Mg at the Σ9 (114)[1-10] symmetric tilt grain boundary in fcc Cu, dopant on Cu site, 3.69 dopant atoms/nm²; LAK + Landauer transport (remark: the same calculation in r2SCAN missed its lab check on pure metals' clean boundaries; a lower structure may exist; may not be converged); solute contribution to the specific grain boundary resistance: 0.019 fΩ m²; resistance-area product: 0.141 fΩ m²; average probability of electron reflection: 13.7 %; conductance per area from the Landauer formula: 0.9750 ×10¹⁵ S/m²
Ti at the Σ9 (114)[1-10] symmetric tilt grain boundary in fcc Ir, dopant on Ir site, 0.8 dopant atoms/nm²; r²SCAN + Landauer transport (remark: this method missed its lab check on pure metals' clean boundaries; a lower structure may exist; may not be converged); solute contribution to the specific grain boundary resistance: 0.033 fΩ m²; resistance-area product: 0.583 fΩ m²; average probability of electron reflection: 54.4 %; conductance per area from the Landauer formula: 0.9323 ×10¹⁵ S/m²
Ti substituting for Al at the Σ5 (310)[001] symmetric tilt grain boundary in θ-CuAl2, areal solute density 1.1 atoms/nm²; PBEsol + Landauer transport (remark: the same calculation in r2SCAN missed its lab check on pure metals' clean boundaries; may include another fault beside the boundary; may not be converged); solute contribution to the specific grain boundary resistance: 0.176 fΩ m²; resistance-area product: 0.623 fΩ m²; average probability of electron reflection: 37.3 %; conductance per area from the Landauer formula: 0.5993 ×10¹⁵ S/m²
Mn at the Σ3(110) twist GB in bcc Mo, dopant on Mo site, 1.19 dopant atoms/nm²; PBEsol + Landauer transport (remark: the same calculation in r2SCAN missed its lab check on pure metals' clean boundaries; the functionals differ widely on the added resistance; what a magnetic solute adds depends strongly on the functional; the functionals differ on the solute's moment; may not be converged); solute contribution to the specific grain boundary resistance: 0.058 fΩ m²; resistance-area product: 0.799 fΩ m²; average probability of electron reflection: 48.9 %; conductance per area from the Landauer formula: 0.6119 ×10¹⁵ S/m²
Ru at the Σ3 (111)[1-10] symmetric tilt grain boundary in bcc W, substituting for W, 2.87 solute atoms per nm²; PBEsol+SOC + Landauer transport (remark: the same calculation in r2SCAN missed its lab check on pure metals' clean boundaries; the functionals differ widely on the added resistance; may not be converged); solute contribution to the specific grain boundary resistance: 0.090 fΩ m²; resistance-area product: 1.53 fΩ m²; average probability of electron reflection: 54.8 %; conductance per area from the Landauer formula: 0.3578 ×10¹⁵ S/m²
Co replacing Si at the (131) twin boundary of C54-type TiSi2, areal solute density 1.37 atoms/nm², lattice parameters ordered a < b < c; LAK + Landauer transport (remark: the same calculation in r2SCAN missed its lab check on pure metals' clean boundaries; may not be converged); solute contribution to the specific grain boundary resistance: 0.010 fΩ m²; resistance-area product: 1.92 fΩ m²; average probability of electron reflection: 54.7 %; conductance per area from the Landauer formula: 0.2847 ×10¹⁵ S/m²
Mg at the (11-22)[1-100] symmetric tilt boundary in hexagonal close-packed Ru, dopant on Ru site, 4.23 dopant atoms/nm²; r²SCAN + Landauer transport (remark: this method missed its lab check on pure metals' clean boundaries; may not be converged); solute contribution to the specific grain boundary resistance: 0.253 fΩ m²; resistance-area product: 0.645 fΩ m²; average probability of electron reflection: 52.0 %; conductance per area from the Landauer formula: 0.8065 ×10¹⁵ S/m²